DFT results

rhodium palladium phosphide RhPdP (space group #129), constrained to the RhPdAs lattice by DFT-LDA => average DOS within approximately ±0.2 eV of the Fermi level 0.171 states/eV per atom